* orthorhombic yttrium fluoride: r²SCAN (on a learned potential's structures, which DFT didn't relax again where its forces were small, with any size correction from that potential's own relaxations) fluorine vacancy migration energy for three-dimensional diffusion 0.236 eV